Within DFT (PBE), a neutral vacancy on the palladium sublattice in palladium nickel silicide (PdNiSi₂) in P2₁/m (32 atoms/cell) is found to have a density of states N(E) averaged over approximately E_F ± 0.4 eV of 0.329 states/eV per atom.
Within DFT (PBEsol), cobalt nickel silicide (CoNiSi) in Pnma (remark: doubtful) is found to have a density of states N(E) averaged over approximately E_F ± 0.4 eV of 0.720 states/eV per atom.
Within r2SCAN meta-GGA, titanium silicide (TiSi₂) in P2₁/m is found to have a density of states N(E) averaged over approximately E_F ± 0.4 eV of 0.262 states/eV per atom.
A neutral Sb vacancy in InGaSbBi in R3m (28-atom cell) was studied in DFT (PBEsol), where its density of states N(E) averaged over approximately E_F ± 0.4 eV equals 0.314 states/eV per atom.
thorium copper hydride (ThCu₂H₂) in P6/mmm was studied in r2SCAN+SOC, where its density of states N(E) averaged over approximately E_F ± 0.4 eV equals 0.431 states/eV per atom.
Within DFT (PBEsol), Ge substituting for Si (next to 4 Co) in Co2NiSi6 in C2/m (1 in 24) is found to have a density of states N(E) averaged over approximately E_F ± 0.4 eV of 0.239 states/eV per atom.
lanthanum zinc silicide (LaZn₃Si₂) in P6/mmm was studied in DFT (PBEsol), where its density of states N(E) averaged over approximately E_F ± 0.4 eV equals 0.440 states/eV per atom.
PbGeCSi in R3m was studied in DFT (PBE), where its density of states N(E) averaged over approximately E_F ± 0.4 eV equals 0.107 states/eV per atom.
Within SCAN, gold on the platinum site in orthorhombic PtSi (1/16 substitution) is found to have a density of states N(E) averaged over approximately E_F ± 0.4 eV of 0.254 states/eV per atom.
Within r2SCAN meta-GGA, silicon on the arsenic site in Ga₂NAs in R3m (1/7 substitution) is found to have a density of states N(E) averaged over approximately E_F ± 0.4 eV of 0.133 states/eV per atom.
A neutral vacancy on the tungsten sublattice in tungsten molybdenum carbide (WMoC) in I4̄m2 (30 atoms/cell) was studied in r2SCAN meta-GGA, where its density of states N(E) averaged over approximately E_F ± 0.4 eV equals 0.452 states/eV per atom.
Within DFT (PBE), ordered Si₀.₅Ge₀.₂₅Sn₀.₂₅ in P3m1 is found to have a density of states N(E) averaged over approximately E_F ± 0.4 eV of 0.090 states/eV per atom.
Nb substituting for W (6-fold site) in W2Ti2C3Si in P-3m1 (25% Nb) was studied in DFT (PBEsol), where its density of states N(E) averaged over approximately E_F ± 0.4 eV equals 0.373 states/eV per atom.
Within WC, silicon on the arsenic site in InGaNAs in Pmm2 (-2% biaxial strain in the (100) plane (indexed on the ordered cell), 25% Si doping) is found to have a density of states N(E) averaged over approximately E_F ± 0.4 eV of 0.168 states/eV per atom.
Within DFT (PBE), selenium on the boron site in HfTiBN in R3m (x_Se = 25%) is found to have a density of states N(E) averaged over approximately E_F ± 0.4 eV of 0.370 states/eV per atom.
the Ta-Nb-Ru-Co compound TaNbRu₃Co₃ in P4mm was studied in revTPSS, where its density of states N(E) averaged over approximately E_F ± 0.4 eV equals 1.095 states/eV per atom.
Within rev-vdW-DF2, NbWSe₃Te in P3m1 is found to have a density of states N(E) averaged over approximately E_F ± 0.4 eV of 0.497 states/eV per atom.
yttrium rhodium boride (YRh₃B) in R3̄m was studied in LAK, where its density of states N(E) averaged over approximately E_F ± 0.4 eV equals 0.504 states/eV per atom.
Within DFT (PBE), aluminum on the silicon site (10-fold site) in PtNi₃Ge₂Si₂ in P4mm (12.5% Al doping, -1% biaxial strain in the (001) plane) is found to have a density of states N(E) averaged over approximately E_F ± 0.4 eV of 0.279 states/eV per atom.
the Ti-Ta-Al compound TiTaAl₆ in Cmmm was studied in DFT (PBEsol), where its density of states N(E) averaged over approximately E_F ± 0.4 eV equals 0.319 states/eV per atom.
Gold on the copper site in Al-Cu compound AlCu in P6₃/mmc (1/18 substitution) was studied in LAK (remark: doubtful), where its density of states N(E) averaged over approximately E_F ± 0.4 eV equals 0.210 states/eV per atom.
Within PBE+D3(BJ), arsenic on the sulfur site (next to 3 V) in tungsten vanadium sulfide (WVS₄) in P6̄m2 (1/16 substitution) is found to have a density of states N(E) averaged over approximately E_F ± 0.4 eV of 0.370 states/eV per atom, a spin polarisation in the vicinity of the Fermi level of -6.38 %, a total magnetization of the cell of 2.996 μ_B and a largest single-site spin moment (m_max) of 0.653 μ_B.
A neutral tungsten-on-selenium antisite defect (site 1 of 3) in TaWSSe₃ in P3m1 (24 atoms/cell) was studied in rev-vdW-DF2, where its density of states N(E) averaged over approximately E_F ± 0.4 eV equals 0.502 states/eV per atom.
Bromine on the tellurium site in Hf₃Se₄Te₂ in P3̄m1 (1/8 substitution) was studied in PBE+D3(BJ), where its density of states N(E) averaged over approximately E_F ± 0.4 eV equals 0.197 states/eV per atom.
Ni₂SbTe₂ in P6₃/mmc was studied in DFT (PBE), where its density of states N(E) averaged over approximately E_F ± 0.4 eV equals 0.545 states/eV per atom.
Within r2SCAN meta-GGA, Ti2MoReS8 in Pmm2 is found to have a density of states N(E) averaged over approximately E_F ± 0.4 eV of 0.380 states/eV per atom.
Within DFT-LDA, tin germanide (SnGe₂) in P3m1 (remark: doubtful) is found to have a density of states N(E) averaged over approximately E_F ± 0.4 eV of 0.066 states/eV per atom.
A neutral silicon self-interstitial in TaSiC₂ in P6₃mc (32 atoms/cell) was studied in DFT (PBE), where its density of states N(E) averaged over approximately E_F ± 0.4 eV equals 0.316 states/eV per atom.
Within DFT (PBE), alpha-Hf is found to have a density of states N(E) averaged over approximately E_F ± 0.4 eV of 0.824 states/eV per atom.
Within DFT-LDA, As substituting for C (site 3 of 5) in Si6C5Ge in Cm (1 in 15) is found to have a density of states N(E) averaged over approximately E_F ± 0.4 eV of 0.155 states/eV per atom.
Within rVV10, a neutral helium interstitial in molybdenum telluride (MoTe₂) in P2₁/m (24 atoms/cell) is found to have a density of states N(E) averaged over approximately E_F ± 0.4 eV of 0.374 states/eV per atom.
Cadmium on the indium site in indium gold antimonide (In₂AuSb₃) in Cm (1/10 substitution) was studied in DFT (PBE), where its density of states N(E) averaged over approximately E_F ± 0.4 eV equals 0.490 states/eV per atom.